First-principles data

Task: estimate the r2SCAN+rVV10 shifted to the HSE06 gap result for Ca(OH)Cl (space group P3m1).
Answer: long-wavelength refractive index 1.67, high-frequency relative permittivity 2.80, refractive index n (λ = 589 nm) 1.69, optical anisotropy Δn in the long-wavelength limit 0.019, Δn at 589 nm 0.021 and Abbe number Vd 51

Task: estimate the r2SCAN meta-GGA result for hexagonal GeNb3O6 (space group P6_3/mcm, #193).
Answer: density of states at the Fermi level 0.26 per eV per atom

Task: estimate the r2SCAN meta-GGA result for Y2RhGa3 (space group P63/mmc).
Answer: magnitude of the Ga quadrupole coupling constant 30.4 MHz and position of the highest-frequency peak in the gallium NQR spectrum 15.5 MHz

Task: estimate the r2SCAN meta-GGA result for monoclinic K(H2SO4)(HSO4) (space group P2_1/c, #14).
Answer: E_f -1.4 eV per atom

Task: estimate the r2SCAN+rVV10 result for Li3Tl3MgCl8 (space group R-3m).
Answer: valence-band separation Ev1 − Ev2 0.39 eV

Q: What does r2SCAN meta-GGA give for monoclinic K3NaZn2Sn2 (space group Pm, #6)?
A: The r2SCAN band gap without spin-orbit coupling is 0.31 eV.

Q: What does r2SCAN meta-GGA give for orthorhombic La4Ge2N (space group Cmce, #64)?
A: The 5d-projected local density of states at the Fermi level per eV per lanthanum atom is 0.81, the 4f-projected local density of states at the Fermi level per eV per lanthanum atom is 0.088, the 4s-projected local density of states at the Fermi level per eV per germanium atom is 0.009, the 4p-projected local density of states at the Fermi level per eV per germanium atom is 0.15 and the 2p-projected local density of states at the Fermi level per eV per nitrogen atom is 0.039.

Q: What does r2SCAN meta-GGA give for hexagonal NdMg2Cu9 (space group P6_3/mmc, #194)?
A: The minimum Cu–Cu interatomic distance is 2.45 Å, the minimum magnesium–copper bond distance d_min is 2.85 Å and the minimum neodymium–copper bond distance d_min is 2.89 Å.

Task: estimate the r2SCAN meta-GGA result for orthorhombic SrAgSn2 (space group Cmcm, #63).
Answer: 4d-projected local density of states at the Fermi level per eV per strontium atom 0.46, 4d-projected local density of states at the Fermi level per eV per silver atom 0.067, 5s-projected local density of states at the Fermi level per eV per tin atom 0.052 and 5p-projected local density of states at the Fermi level per eV per tin atom 0.42

Task: estimate the r2SCAN meta-GGA result for tetragonal PdPt7Bi2Sb2 (space group I4/mmm, #139).
Answer: 6p-projected electron count per Bi site in the occupied bands 3.0, Bi 6p-band center vs. EF (occupied states) -3.55 eV, 5s-projected electron count per Sb site in the occupied bands 1.7, Sb 5s-band center vs. EF (occupied states) -9.95 eV, 5p-projected electron count per Sb site in the occupied bands 3.1 and Sb 5p-band center vs. EF (occupied states) -4.11 eV

Task: estimate the r2SCAN meta-GGA result for tetragonal Ti2Fe3 (space group I4/mmm, #139).
Answer: Ti-site Vzz -0.49 ×10²¹ V/m², ηQ(Ti) 0.00, magnitude of the Ti quadrupole coupling constant 2.90 MHz and position of the highest-frequency peak in the titanium NQR spectrum 0.621 MHz

Q: What does HSE06 hybrid DFT give for cubic Cu6GaO8Cl (space group Fm-3m, #225)?
A: The theoretical minimum direct band gap is 0.61 eV.